Simulation summary

Formula, Space group, System, Theory, Remark, Result
β-N4Si3, P63/m, "Si–Mg complex (Si_N–Mg_Si), in its lowest form at each charge", r²SCAN, not checked against measurements, "ε(0/+1) − E_v 2.40 eV; dε(+1/0)/dP, referenced to the VBM 26 meV/GPa; linear pressure coefficient of E_CBM − ε(+1/0) -11 meV/GPa"
substitutional P at the Se site in a freestanding 2H-WSe2 monolayer under a tensile biaxial strain of 2%, -, -, r2SCAN+rVV10+SOC, such values missed their lab check, ε(-1/0) − E_v 0.34 eV; E_c − ε(-1/0) 0.83 eV; (0/-1) transition level referenced to vacuum -4.83 eV
HfZrO4, P-1, "interstitial Ta, an ordered alloy", DD-RSH-CAM, "a lower state may be missing; spin-orbit coupling matters here, and is left out; less sure for a partly filled d or f shell; a charge may not be stable; this method missed its lab check", ε(0/+1) − E_v 5.36 eV; E_c − ε(0/+1) 1.17 eV; ε(-1/0) − E_v 5.59 eV; E_c − ε(-1/0) 0.93 eV
AlN, -, "W dopant on an Al site (W_Al), net spin 4 μB at charge -1 and 5 μB at charge -2", HISS, this method missed its lab check, ε(-2/-1) − E_v 5.76 eV; E_c − ε(-2/-1) 0.86 eV
alpha-Al2O3, R-3c, "Pt on Al's site, in its lowest form at each charge", r²SCAN, not checked against measurements, "ε(-1/0) − E_v 4.02 eV; dε(0/-1)/dP, referenced to the VBM 21 meV/GPa; linear pressure coefficient of E_CBM − ε(0/-1) 29 meV/GPa"
zircon (O4SiZr), -, Ta dopant on a Si site (Ta_Si), HSE, "spin-orbit coupling matters here, and is left out; less sure for a partly filled d or f shell; the host's gap may be too narrow; this method missed its lab check", ε(0/+1) − E_v 5.21 eV; E_c − ε(0/+1) 1.24 eV
rhombohedral AlLaO3, -, Mo interstitial defect (Mo_i), HSE, a lower state may be missing; the guest may have taken a host atom's site; less sure for a partly filled d or f shell; r2SCAN misplaces the host's 4f levels; an unsure finite-size correction; the host's gap may be too narrow; this method missed its lab check, ε(+5/+6) − E_v 1.36 eV; E_c − ε(+5/+6) 4.12 eV
monoclinic As2Se3, -, Pt interstitial defect (Pt_i), HSE, "a lower state may be missing; spin-orbit coupling matters here, and is left out; less sure for a partly filled d or f shell; this method missed its lab check", ε(0/+2) − E_v 0.81 eV; E_c − ε(0/+2) 1.23 eV; ε(-2/0) − E_v 1.73 eV; E_c − ε(-2/0) 0.31 eV
zinc-blende AlP, F-43m, Sr dopant on an Al site (Sr_Al), DD-RSH-CAM, this method missed its lab check, ε(-1/0) − E_v 1.12 eV; E_c − ε(-1/0) 1.37 eV
Si, -, "N–Ge complex (N_i–Ge_Si), net spin 1 μB at charge 0 and 0 μB at charge -1, in a metastable form at charge -1", HISS, this method missed its lab check, ε(-1/0) − E_v 1.36 eV; E_c − ε(-1/0) 0.06 eV
CN4Si2, Aea2, Ta interstitial defect (Ta_i), HSE, "a lower state may be missing; spin-orbit coupling matters here, and is left out; less sure for a partly filled d or f shell; a charge may not be stable; the host's gap may be too narrow; this method missed its lab check", ε(0/+1) − E_v 2.59 eV; E_c − ε(0/+1) 3.19 eV; ε(-1/0) − E_v 2.78 eV; E_c − ε(-1/0) 3.00 eV
zinc-blende BN, -, "Mg–Be complex (Mg_B–Be_B), in its lowest form at each charge", DD-r2SCAN, the pair may not be bound; not checked against measurements, "ε(-2/-1) − E_v 2.21 eV; dε(-1/-2)/dP, referenced to the VBM 5 meV/GPa; linear pressure coefficient of E_CBM − ε(-1/-2) -1 meV/GPa"
InP, -, "Ta dopant on an In site (Ta_In), net spin 0 μB at charge +2 and 1 μB at charge +1", HSE, -, ε(+1/+2) − E_v 0.55 eV; E_c − ε(+1/+2) 0.80 eV
cubic O3Y2, -, "Y vacancy defect (Vac_Y), on the Y site with 6 O neighbours at a mean 2.28 Å, net spin 0 μB at charge -1 and 1 μB at charge -2, in a metastable form at charge -1", DD-r2SCAN, one charge is never the lowest (negative U); a lower electronic state was found; one charge would lose its carrier to a band; the host itself traps this carrier about as well, ε(-2/-1) − E_v -0.13 eV; E_c − ε(-2/-1) 6.94 eV
anatase TiO2, I41/amd, "Co on Ti's site, net spin 3 μB at charge 0 and 4 μB at charge -1, in a metastable form at charge 0", HSE, the same atoms are lower as another defect; the host itself traps this carrier about as well, ε(-1/0) − E_v 0.90 eV; E_c − ε(-1/0) 2.77 eV
cristobalite-like GeSe2, I-42d, Sr dopant on a Ge site (Sr_Ge), G₀W₀@r2SCAN + r2SCAN+rVV10 relaxation energies, a charge may not be stable; not converged with the cell's size; not checked against measurements, ε(+1/+2) − E_v 0.50 eV; ε(0/+1) − E_v 0.57 eV
MgZnSe2, P-4m2, "Al on Zn's site, an ordered alloy", HSE06 + a hydrogenic model with r2SCAN's band mass, the host's gap may be too narrow; this method missed its lab check, ε(0/+1) − E_v 2.90 eV; E_c − ε(0/+1) 0.04 eV
B-Nb2O5, C2/c, Cr interstitial defect (Cr_i), r2SCAN with HSE06 band edges, a lower state may be missing; less sure for a partly filled d or f shell; an unsure finite-size correction; the host's gap is unsure, ε(+5/+6) − E_v 0.94 eV; E_c − ε(+5/+6) 3.12 eV; ε(+4/+5) − E_v 1.41 eV; E_c − ε(+4/+5) 2.65 eV; ε(+3/+4) − E_v 1.75 eV; E_c − ε(+3/+4) 2.31 eV
hafnon (HfO4Si), -, Pt dopant on a Hf site (Pt_Hf), r2SCAN with HSE06 band edges, "spin-orbit coupling matters here, and is left out; less sure for a partly filled d or f shell; an unsure finite-size correction; the host's gap may be too narrow", ε(-4/-2) − E_v 5.52 eV; E_c − ε(-4/-2) 1.72 eV
Ir interstitial in a-AlN, -, mean over cells' lowest sites, DD-PBE0 on r2SCAN geometries, not checked against measurements; a learned potential made the glass; charge or spin leaves the guest in some cells, ε(+2/+3) − E_v 0.72 eV; ε(+1/+2) − E_v 1.07 eV
Al4AsSb3, P-43m, "C dopant on an Al site (C_Al), an ordered alloy", DD-RSH-CAM, "spin-orbit coupling matters here, and is left out; this method missed its lab check", ε(0/+1) − E_v 0.78 eV; E_c − ε(0/+1) 0.69 eV; ε(-1/0) − E_v 1.09 eV; E_c − ε(-1/0) 0.38 eV
interstitial O in non-crystalline In-Zn oxide of metal ratio In:Zn = 1:1, -, mean over sites, HSE06 (relaxed in HSE06), "a learned potential made the glass; not checked against measurements, and a related check on crystals missed", ε(-2/0) − E_v 1.44 eV
vanadium on Zr's site in free-standing monolayer ZrNCl (β), -, -, r2SCAN+rVV10, such values missed their lab check, ε(0/+1) − E_v 1.35 eV; E_c − ε(0/+1) 0.84 eV; (+1/0) transition level referenced to vacuum -5.60 eV; ε(-1/0) − E_v 1.90 eV; E_c − ε(-1/0) 0.29 eV; (0/-1) transition level referenced to vacuum -5.05 eV
luzonite AlAs4Ga3, -, "N interstitial defect (N_i), an ordered alloy", HSE, a lower state may be missing; a charge may not be stable; this method missed its lab check, ε(0/+1) − E_v 0.07 eV; E_c − ε(0/+1) 1.61 eV